Relaxed structures from a DFT study of the reaction GaCl3(g) → GaCl2* + Cl* (dissociative adsorption; GaCl2 goes to the Sb atom and Cl to the Ga atom) at two bonded surface atoms (bare Ga and bare Sb) on clean GaSb(110)

They can include metastable forms and reference structures, such as a clean host or a free molecule. Learned potentials proposed many of the starting structures, and made any amorphous part.

A slab (Cl3Ga31H12Sb30), relaxed in r2SCAN+rVV10 with the first 24 atoms held:
76
Lattice="12.9505 0 0 0 12.2098 0 0 0 27.5" pbc="T T F"
H 2.158 3.586 6
H 6.475 3.586 6
H 10.792 3.586 6
H 2.158 9.691 6
H 6.475 9.691 6
H 10.792 9.691 6
H 0 0.906 6.122
H 4.317 0.906 6.122
H 8.634 0.906 6.122
H 0 7.011 6.122
H 4.317 7.011 6.122
H 8.634 7.011 6.122
Ga 0 0 7.404
Ga 4.317 0 7.404
Ga 8.634 0 7.404
Sb 2.158 4.579 7.404
Sb 6.475 4.579 7.404
Sb 10.792 4.579 7.404
Ga 0 6.105 7.404
Ga 4.317 6.105 7.404
Ga 8.634 6.105 7.404
Sb 2.158 10.684 7.404
Sb 6.475 10.684 7.404
Sb 10.792 10.684 7.404
Ga 2.16 2.957 9.491
Ga 6.477 2.969 9.519
Ga 10.792 2.966 9.516
Ga 2.16 9.078 9.519
Ga 6.483 9.083 9.523
Ga 10.783 9.081 9.523
Sb 0 1.438 9.578
Sb 4.32 1.438 9.578
Sb 8.634 1.444 9.578
Sb 8.633 7.549 9.577
Sb 4.324 7.56 9.571
Sb 12.945 7.562 9.569
Sb 2.158 4.508 11.641
Sb 6.487 4.478 11.713
Sb 10.782 4.474 11.711
Ga 4.338 6.012 11.694
Ga 8.637 6.03 11.727
Ga 12.928 6.012 11.689
Sb 2.161 10.564 11.716
Sb 6.486 10.58 11.719
Sb 10.784 10.577 11.721
Ga 4.323 12.095 11.698
Ga 8.636 12.127 11.719
Ga 12.947 12.094 11.698
Ga 2.158 2.898 13.728
Sb 4.324 1.412 13.835
Sb 12.943 1.411 13.835
Sb 4.328 7.595 13.824
Sb 12.94 7.594 13.822
Sb 8.634 1.458 13.881
Ga 6.457 2.984 13.927
Ga 10.809 2.982 13.925
Sb 8.633 7.608 13.873
Ga 2.157 9.134 13.98
Ga 6.477 9.172 13.999
Ga 10.789 9.167 14
Ga 4.525 5.639 15.528
Ga 8.641 5.591 15.526
Ga 12.754 5.636 15.524
Ga 8.633 11.678 15.599
Ga 0.078 11.853 15.785
Ga 4.245 11.852 15.784
Sb 2.164 4.46 15.902
Sb 6.536 4.224 16.322
Sb 10.742 4.222 16.323
Sb 2.162 10.332 16.304
Sb 6.439 10.441 16.336
Sb 10.83 10.449 16.332
Cl 0.325 1.281 17.693
Cl 3.994 1.283 17.693
Ga 2.159 2.644 17.788
Cl 2.16 3.426 19.786
